First-principles data

Formula  Symmetry  Theory  Permittivity at 633 nm (ε1)  Permittivity at 633 nm (ε2)
In₅AgO₈  No. 216  r²SCAN  4.1  0.36
AlSc₂  No. 194  r²SCAN  -2.0  14
Mg4Rh3  I4/mmm  r²SCAN  -5.7  13
La2Co  C2/m  r²SCAN  0.27  25
Ga₆Pt₇Mg₄  No. 229  r²SCAN  -3.7  15
Ga₃Ag₆Sr₂  No. 167  r²SCAN  -8.3  21
Au₃Ag₂S₃  No. 5  r2SCAN+rVV10  7.7  3.1
RhWNb₂  No. 123  r²SCAN  -11  39